DD-PBE0 run on hydrogen interstitial defect in a-In-Zn-O, In/Zn = 2/1, 168-atom sample no. 3, Fermi level at the conduction band minimum, against ½H2 (remark: a learned potential made the glass; the activation energy is too high, to judge by measurements) finished: formation plus migration energy for long-range diffusion, from the lowest-energy site, charge state +1 = 0.02 eV
HSE06 run on interstitial H in a non-crystalline In-Sn-Zn mixed oxide (In:Sn:Zn = 1:1:1 by moles of metal), mean over samples, Fermi level at the conduction band minimum, against ½H2 (remark: a learned potential made the glass; the activation energy is too high, to judge by measurements on In-Ga-Zn oxides) finished: formation plus migration energy for long-range diffusion, from the lowest-energy site, charge state +1 = -0.07 eV
r2SCAN run on interstitial H in a non-crystalline In-Ga-Sn mixed oxide (In:Ga:Sn = 4:1:1 by moles of metal), mean over samples, Fermi level at the conduction band minimum, against ½H2 (remark: a learned potential made the glass; the activation energy is too high, to judge by measurements on In-Ga-Zn oxides) finished: formation plus migration energy for long-range diffusion, from the lowest-energy site, charge state +1 = -0.29 eV
DD-PBE0 run on H_i in low-density a-InGaZnO4 (ρ = 5.53 g/cm³), 168-atom sample no. 3, Fermi level at the conduction band minimum, against ½H2 (remark: a learned potential made the glass; the activation energy is too high, to judge by measurements) finished: formation plus migration energy for long-range diffusion, from the lowest-energy site, charge state +1 = 0.75 eV
HSE06 run on interstitial H in amorphous In-Ga oxide (In:Ga = 1:5), 180-atom sample no. 3, Fermi level at the conduction band minimum, against ½H2 (remark: a learned potential made the glass; the activation energy is too high, to judge by measurements) finished: formation plus migration energy for long-range diffusion, from the lowest-energy site, charge state +1 = 0.55 eV